Q: What does rev-vdW-DF2 give for on-surface decomposition Ni(CH₃CH(CH₃)NCHCHNC(CH₃)CH₃)* → Ni* + CH₃CH(CH₃)NCHCHNC(CH₃)CH₃* over Ni/Si-terminated NiSi(111) (remark: this method missed its lab check; the saddle has no imaginary mode on a rigid slab; the barrier may be far too high, as the path may not begin at the reactant's lowest pose)?
A: The forward activation barrier from the adsorbed reactant is 0.72 eV.

Q: What does ωB97M-V//r2SCAN+rVV10 give for the reaction [CHO2]* + Hf(NMe2)4 → NMe2* + [CHO2]Hf(NMe2)3 (Hf(NMe2)4 = tetrakis(dimethylamido)hafnium) at a full inhibitor layer of HCOOH (bound by HCOOH + NH2* → CHO2* + NH3; 4.3 per nm²), less one molecule per cell, on NH₂/NH-terminated amorphous Si₃N₄ (4.3 NH₂/nm², 4.3 NH/nm²) (slab cell with a surface area of 1.16 nm²) (remark: not checked against measurements; its edge-sharing tetrahedra may be unusually reactive; one patch of a glass that a learned potential made; the slab has a lower form)?
A: The ΔE, separated reactants → adsorbed products is -1.74 eV and the ΔEr for non-interacting reactants going to non-interacting products is -0.87 eV.

Task: estimate the PBEsol result for Co_2 cluster on the bare TiN(111) surface with Ti as the outermost layer (best structure from the search, no reaction with the substrate) (remark: the same calculation in r2SCAN+rVV10 missed its lab check; includes a change of the slab's own moment; the program warned about an electronic state; the slab's magnetism may be an artefact; its magnetic state differs between methods).
Answer: binding energy per atom relative to isolated adatoms (positive = bound) 0.06 eV and adatom detachment energy (one atom, final state an isolated adatom) 0.13 eV

Task: estimate the rev-vdW-DF2 result for C₂H₆ on Mo(321) (remark: this method missed its lab check on binding energies).
Answer: harmonic Gibbs free energy of adsorption at 10 Pa and 200 °C 0.64 eV, harmonic Gibbs free energy of adsorption at 10 Pa and 300 °C 0.85 eV and harmonic Gibbs free energy of adsorption at 10 Pa and 400 °C 1.05 eV

Q: What does HSE06 give for Si dangling bond with two N and one O back bonds near the Si(001)/Si₄O₅N₂ interface (4.1 Å into the amorphous Si4O5N2 from interface 1, total charge 0, reaction: Si-F + H2O → Si-OH + HF) (remark: one path at one site in one model; an end point may not be fully relaxed; the products have a lower arrangement; not checked against measurements)?
A: The back-reaction barrier, Eb,rev is 0.87 eV and the reaction energy ΔEr (EFS − EIS) is 0.85 eV.

Task: estimate the optB88-vdW//r2SCAN+rVV10 result for the reaction O-H* + HfCp(NMe2)3 → O-Hf(C5H5)(NMe2)2* + HNMe2 (HfCp(NMe2)3 = (cyclopentadienyl)tris(dimethylamido)hafnium) at a full inhibitor layer of 1,3-dimethylimidazol-2-ylidene (bound by IMe + H* → C5H9N2*; 0.7 per nm²) on amorphous SiO2 with 4.1 OH per nm² (1.45 nm² cell) (remark: not checked against measurements; an unconfirmed saddle; one patch of a glass that a learned potential made; the slab has a lower form).
Answer: ETS − E(separated reactants) -1.28 eV and ΔE‡ shift of the TS level by the inhibitor (inhibited − uninhibited, best site on each) 0.62 eV

Task: estimate the r2SCAN+rVV10 result for a free-standing (001) film of 6 cation layers cut from polar orthorhombic (Pca21) ZrO2 (polar axis c, with 1 × (3 O replaced by 2 N) on each face per 27 Å² cell, faces named by its polarization as cut) (remark: not checked against measurements; the film left that phase as it relaxed, and what it became depends on the search).
Answer: mean bond length of N bound to 4 cations (inside the film) 2.13 Å and mean Bader charge of N bound to 4 cations (inside the film) -1.68 e

Task: estimate the detailed balance with unit sticking on optB88-vdW//rev-vdW-DF2 result for HI* on Si-terminated PtSi(011) (setting with b < a < c) (remark: the same calculation in rev-vdW-DF2 missed its lab check on binding energies; some starts fell apart, so it may be short-lived).
Answer: log10(kd/s⁻¹) for desorption at 200 °C 11.2, log10(kd/s⁻¹) for desorption at 300 °C 11.6 and log10(kd/s⁻¹) for desorption at 400 °C 11.9